{"compound": "B2 IrAl", "space_group": "Pm-3m", "system": "at 2 GPa", "method": "DFT-PBE", "volume [Å³/atom]": 14}
{"compound": "CsAlSeTe", "space_group": "Fmmm, no. 69", "system": "+1.5% uniaxial deformation along [010]", "method": "optB88-vdW", "hole mass (harmonic mean over directions) [m_e]": 0.603, "energy relative to the unstrained cell [meV/atom]": 0.561, "uniaxial stress, positive in tension [GPa]": 0.343}
{"compound": "bismuth titanium tungsten oxide Bi2TiWO8", "space_group": "C2, no. 5", "system": "-1.2% uniaxial deformation along [010]", "method": "DFT-PBE", "hole mass (harmonic mean over directions) [m_e]": 0.709, "energy relative to the unstrained cell [meV/atom]": 0.664, "uniaxial stress, positive in tension [GPa]": -1.067}
{"compound": "Ti2IrRuSi4", "space_group": "Pm", "method": "PET-OMat-S (machine-learned potential)", "remark": "without LO-TO splitting", "highest zone-center phonon [cm-1]": 463}
{"compound": "Ti2S3Se", "system": "freestanding sheet, uniaxial strain of +1% parallel to the shortest primitive vector", "method": "revPBE", "ionization potential [eV]": 6.2}
{"compound": "Cd2HgSTe2", "space_group": "Imm2", "system": "-1.6% uniaxial strain along [001]", "method": "Stillinger-Weber (force field)", "volume [Å³/atom]": 31}
{"compound": "magnesium zinc oxide MgZnO2", "space_group": "R3m, no. 160", "system": "(0001)-plane biaxial strain: +2.4%", "method": "DFT (r2SCAN)", "lowest optical phonon at the zone centre (negative if imaginary) [cm⁻¹]": 128.5, "mean electronic relative permittivity": 3.532, "long-wavelength refractive index (mean over directions)": 1.879, "birefringence (extraordinary less ordinary index)": -0.048}
{"compound": "strontium titanium lead oxide Sr2TiPbO6", "space_group": "Amm2, no. 38", "method": "HSEsol", "theoretical smallest direct gap [eV]": 2.725}
{"compound": "indium gallium selenide In3GaSe4", "space_group": "Cmmm, no. 65", "system": "+1.5% uniaxial deformation along [001]", "method": "DFT (r2SCAN)", "theoretical band gap [eV]": 0.0}
{"compound": "SnC", "space_group": "Cm", "method": "PET-OMat-S (machine-learned potential)", "volume [Å³/atom]": 19}
{"compound": "TeSO6", "space_group": "R-3, no. 148", "system": "pressurized to 3 GPa", "method": "TPSS", "volume [Å³/atom]": 10}
{"compound": "Sr2HfZrO6", "space_group": "C2/m", "method": "optB88-vdW", "remark": "doubtful", "hole mass (harmonic mean over directions) [m_e]": 2.286}
{"compound": "hafnium zirconium hydride HfZrH4", "space_group": "Imma, no. 74", "method": "PET-MAD-S 1.6 (machine-learned potential)", "remark": "doubtful: it relaxed to a cell whose proportions differ from the given one's by over 8%", "bulk modulus [GPa]": 105}
{"compound": "LiBiCl6", "space_group": "R-3", "method": "DFT-PBEsol", "bulk modulus [GPa]": 15}
{"compound": "Co2InCu intermetallic", "space_group": "Cm, no. 8", "method": "DFT (r2SCAN)", "density of states within about 0.2 eV of the Fermi level [states/eV per atom]": 0.636, "mean Fermi velocity [10⁵ m/s]": 3.805, "spin polarisation near the Fermi level [%]": -51.14, "largest spin moment on one atom [μB]": 1.817}
{"compound": "AgGa2As2", "space_group": "Cmmm", "method": "DFT (r2SCAN)", "volume [Å³/atom]": 19}